Computed values

When near-interface regular oxygen atom, a-SiO2 on a-InGaZnO4 (1.5 Å into the amorphous SiO2 from interface 2, total charge +1, reaction: among the atoms of O-H, a step that breaks Ga-O, Zn-O, Zn-O and O-H and forms Ga-O and O-H) is calculated with HISS (remark: one path at one site in one model; an end point may not be fully relaxed; the path dips below its start; not checked against measurements), the ΔE = E_final − E_initial is 0.12 eV.
We ran HSE06 on a regular O atom near the interface of amorphous SiO2 on β-Ga2O3(-201) (5.8 Å into the amorphous SiO2 from interface 2, total charge +1, reaction: among the atoms of O-H, a step that breaks O-H and forms O-H) (remark: one path at one site in one model; not checked against measurements) and found that its ΔE = E_final − E_initial is 0.32 eV.
When a regular Al-O bond near the interface of Al2O3 on GaN(0001) (1.6 Å into the amorphous Al2O3 from interface 1, the Ga face, (0001), of GaN against Al2O3, total charge 0, reaction: among the atoms of Al-O + HF, a step that breaks O-Al, Al-O and O-Al and forms Ga-O, O-Al, O-Al, O-Al, Al-O and Al-F) is calculated with HISS (remark: one path at one site in one model; not checked against measurements), the ΔE = E_final − E_initial is -0.27 eV.
We ran RPBE on a threefold-coordinated Si with two C and one N neighbours and an unpaired dangling bond, near the nitrided SiO2/4H-SiC(11-20) interface (0.6 Å into the 4H-SiC from interface 2, total charge 0, reaction: Si• + H2 → Si-H + H) (remark: one path at one site in one model; the end was held apart, and is no minimum; the same calculation in HSE06 missed its lab check) and found that its ΔE = E_final − E_initial is 0.62 eV.
We ran HISS on a regular Si-Si bond near the interface of Si4O5N2 on Si(001) (0.1 Å into the amorphous Si4O5N2 from interface 2, total charge 0, reaction: among the atoms of Si-Si + H2O, a step that breaks Si-Si and O-H and forms Si-H, Si-O and Si-H) (remark: one path at one site in one model; not checked against measurements) and found that its ΔE = E_final − E_initial is 1.64 eV.
When an unsaturated bond on a Si atom bonded to three C atoms, close to the interface of Al2O3 on 4H-SiC(0001) (0.8 Å into the 4H-SiC from interface 1, the Si face, (0001), of 4H-SiC against Al2O3, total charge +1, reaction: Si-H + H in a bond of the channel → bare Si + H2) is calculated with r2SCAN (remark: one path at one site in one model; an end point may not be fully relaxed; the path dips below its end; the same calculation in HSE06 missed its lab check), the ΔE = E_final − E_initial is -0.43 eV.
We ran r²SCAN+rVV10 on an O vacancy near the interface of amorphous Al2O3 on amorphous InGa3Zn2O8 (1.7 Å into the amorphous InGa3Zn2O8 from interface 2, total charge 0, reaction: the O vacancy + H2 → 2 H on its cations) (remark: one path at one site in one model; not checked against measurements) and found that its ΔE = E_final − E_initial is -0.12 eV.
When an O vacancy near the interface of amorphous HfO2 on amorphous InGaZn4O7 (0.9 Å into the amorphous InGaZn4O7 from interface 2, total charge 0, reaction: the O vacancy + H2 → 2 H on its cations) is calculated with RPBE (remark: one path at one site in one model; not checked against measurements), the ΔE = E_final − E_initial is -0.17 eV.
When regular In–O bond near the interface between amorphous In3GaZn2O8 and amorphous HfO2 on top of it (2.3 Å into the amorphous In3GaZn2O8 from interface 1, total charge 0, reaction: among the atoms of In-O + HF, a step that breaks O-H and forms O-H) is calculated with HISS (remark: one path at one site in one model; not checked against measurements), the ΔE = E_final − E_initial is 0.47 eV.
We ran r2SCAN on a regular Hf-O bond near the interface of HfO2 on Si(001) (1.7 Å into the amorphous HfO2 from interface 1, the upper (001) face of Si against HfO2, total charge 0, reaction: among the atoms of Hf-O + H2, a step that breaks Si-O and H-H and forms Si-H, O-Hf and O-H) (remark: one path at one site in one model; an end point may not be fully relaxed; the path dips below its start; not checked against measurements) and found that its ΔE = E_final − E_initial is 1.35 eV.
We ran HSE06 on a threefold-coordinated Si atom with one dangling bond and three Si neighbours, near the interface between Al2O3 and Si(001) (0.9 Å into the Si from interface 1, the upper (001) face of Si against Al2O3, total charge 0, reaction: Si-H + H′2 → Si-H′ + HH′) (remark: one path at one site in one model; this method missed its lab check) and found that its ΔE = E_final − E_initial is 0.00 eV.
When oxygen vacancy (V_O) close to the interface between amorphous Al2O3 and amorphous SiO2 (6.1 Å into the amorphous SiO2 from interface 1, total charge 0, reaction: among the atoms of Si-Si + H2, a step that breaks H-H and forms Si-H and Si-H) is calculated with r²SCAN+rVV10 (remark: one path at one site in one model; may include a change elsewhere in the stack; not checked against measurements), the ΔE = E_final − E_initial is -2.91 eV.
When an N-Al2Ga dangling bond near the polar Al0.25Ga0.75N/Si3N4 interfaces (0.8 Å into the Al0.25Ga0.75N from interface 2, the N face, (000-1), of Al0.25Ga0.75N against Si3N4, total charge 0, reaction: N-H + H′2 → N-H′ + HH′) is calculated with HISS (remark: one path at one site in one model; an end point may not be fully relaxed; the path dips below its end; not checked against measurements), the ΔE = E_final − E_initial is 0.00 eV.
We ran HISS on oxygen vacancy (V_O) close to the interface between amorphous Al2O3 and amorphous InGaZnO4 (6.4 Å into the amorphous InGaZnO4 from interface 1, total charge 0, reaction: the O vacancy + H2 → 2 H on its cations) (remark: one path at one site in one model; an end point may not be fully relaxed; not checked against measurements) and found that its ΔE = E_final − E_initial is 0.39 eV.
We ran HISS on near-interface regular oxygen atom, a-HfO2 on a-InGa3Zn2O8 (2.0 Å into the amorphous HfO2 from interface 1, total charge +1, reaction: O-H → H on another O, sought towards the channel's middle) (remark: one path at one site in one model; the reactants have a lower arrangement; the products have a lower arrangement; not checked against measurements) and found that its ΔE = E_final − E_initial is -0.56 eV.
When a regular Al-O bond near the interface of amorphous Al2O3 on amorphous InGaZn4O7 (1.3 Å into the amorphous Al2O3 from interface 2, total charge 0, reaction: among the atoms of Al-O + HF, a step that breaks Ga-O, In-O, Zn-F, Zn-O, O-Al, O-H, Al-O and Al-O and forms In-O, Zn-O, O-Al, O-H, O-Al, Al-O, Al-F and Al-F) is calculated with r²SCAN+rVV10 (remark: one path at one site in one model; not checked against measurements), the ΔE = E_final − E_initial is 0.40 eV.
When a normal Ge–Ge bond close to the interface between a nitrided GeO2 film and a (001)-oriented Ge substrate (1.1 Å into the Ge from interface 2, total charge 0, reaction: among the atoms of Ge-Ge + H2O, a step that breaks Ge-Ge and O-H and forms Ge-H and Ge-H) is calculated with RPBE (remark: one path at one site in one model; not checked against measurements), the ΔE = E_final − E_initial is 0.97 eV.
We ran r2SCAN on a regular Si-O bond near the interface of SiO2 on the polar faces of GaN (1.3 Å into the amorphous SiO2 from interface 1, the Ga face, (0001), of GaN against SiO2, total charge 0, reaction: among the atoms of Si-O + H2, a step that breaks Ga-O and H-H and forms Ga-H and O-H) (remark: one path at one site in one model; not checked against measurements) and found that its ΔE = E_final − E_initial is 0.21 eV.
We ran r²SCAN+rVV10 on a threefold-coordinated Ge atom with one dangling bond and three Ge neighbours, near the interface between HfO2 and Ge(001) (0.7 Å into the Ge from interface 2, the lower (001) face of Ge against HfO2, total charge 0, reaction: Ge• + H2 → Ge-H + H) (remark: one path at one site in one model; the released atom ends up bonded, not free; an end point may not be fully relaxed; the path dips below its end; not checked against measurements) and found that its ΔE = E_final − E_initial is 0.32 eV.
We ran HSE06 on a regular arsenic-arsenic bond near the interface of Al2O3 with the arsenic-terminated (001) face of In0.5Ga0.5As (1.2 Å into the In0.5Ga0.5As from interface 2, the lower As-terminated (001) face of In0.5Ga0.5As against Al2O3, total charge 0, reaction: As-As + H2 → As-H + H-As) (remark: one path at one site in one model; not checked against measurements) and found that its ΔE = E_final − E_initial is -0.08 eV.
We ran LC-ωPBE on a Si dangling bond (back-bonded to two Ge and one Si) near the HfO2/SiO2/Si0.75Ge0.25(001) interface with Si0.75Ge0.25 strained to Si (0.6 Å into the Si0.75Ge0.25 from interface 4, the lower (001) face of Si0.75Ge0.25 against SiO2, total charge 0, reaction: Si• + H2 → Si-H + H) (remark: one path at one site in one model; the released atom ends up bonded, not free; an end point may not be fully relaxed; the path dips below its end; the same calculation in HSE06 missed its lab check) and found that its ΔE = E_final − E_initial is 0.72 eV.
When an N-Si2Ga dangling bond near the polar GaN/Si3N4 interfaces (1.3 Å into the amorphous Si3N4 from interface 1, the Ga face, (0001), of GaN against Si3N4, total charge 0, reaction: N• + H2 → N-H + H) is calculated with r²SCAN+rVV10 (remark: one path at one site in one model; the start was held apart, and is no minimum; the H2 is bound to the site; the released atom ends up bonded, not free; not checked against measurements), the ΔE = E_final − E_initial is -0.42 eV.
We ran HSE06 on a regular In-O bond near the interface of amorphous HfO2 on amorphous In2O3 (0.5 Å into the amorphous In2O3 from interface 1, total charge 0, reaction: among the atoms of In-O + H2, a step that breaks In-O, In-O, In-O, In-O, In-O, In-O and H-H and forms In-O, In-O, In-O, In-H, In-H, In-O, In-O, In-O and O-H) (remark: one path at one site in one model; may include a change elsewhere in the stack; not checked against measurements) and found that its ΔE = E_final − E_initial is -0.85 eV.
When regular Hf–O bond near the interface between amorphous SiO2 and amorphous HfO2 on top of it (2.1 Å into the amorphous HfO2 from interface 1, total charge 0, reaction: among the atoms of Hf-O + H2O, a step that breaks Hf-O, Hf-O, Hf-O and O-H and forms Hf-O, Hf-O, Hf-O, Hf-O, Hf-O and O-H) is calculated with r2SCAN (remark: one path at one site in one model; not checked against measurements), the ΔE = E_final − E_initial is 1.46 eV.